First-principles data

## AlGa3N2P2 in P3m1
r2SCAN-L results
heat of formation: -0.36 eV atom⁻¹

## Sr4Br3Cl5 in Pm
WC results
remark: doubtful: it includes the strain energy of another functional's geometry
heat of formation: -2.45 eV atom⁻¹

## Cd₆SeS₃Te₂ in No. 5
SevenNet-l3i5+D3(BJ) (machine-learned potential) results
heat of formation: -0.54 eV atom⁻¹

## ScInAlN₃ in No. 156
HSE06 results
heat of formation: -0.97 eV atom⁻¹

## SbGa₃Se₄S₂ in No. 8
HSE06 results
heat of formation: -0.54 eV atom⁻¹

## KNa₂Ag₃SbP in No. 160
HSE06 results
heat of formation: -0.35 eV atom⁻¹

## NaTlSe2 in R-3m
revTPSS results
remark: doubtful: it includes the strain energy of another functional's geometry
heat of formation: -0.56 eV atom⁻¹

## Ag₂MgHgF₆ in No. 148
r²SCAN results
heat of formation: -2.07 eV atom⁻¹

## ScInS₂ in No. 166
r²SCAN results
heat of formation: -1.53 eV atom⁻¹

## TiVMoPt in F-43m
LDA results
heat of formation: -0.48 eV atom⁻¹

## Ni₄Mg₂In₅Sn in No. 111
HSE06 results
heat of formation: -0.18 eV atom⁻¹

## WAlS3O in P-1
HSE06 results
heat of formation: -0.85 eV atom⁻¹

## In₃AlAsSb₃ in No. 160
LDA results
heat of formation: -0.14 eV atom⁻¹

## Ba₂F₂ClBr in No. 99
PET-MAD-S 1.6 (machine-learned potential) results
heat of formation: -3.59 eV atom⁻¹

## MgCaO₂ in No. 59
MACE-MPA-0 (machine-learned potential) results
heat of formation: -2.89 eV atom⁻¹

## K₂LaBiS₄ in No. 10
PBEsol results
heat of formation: -1.39 eV atom⁻¹